{"formula": "CdHgZnTe3", "sg": "#1", "xc": "Stillinger-Weber (force field)", "volume [Å³ per atom]": 31.9}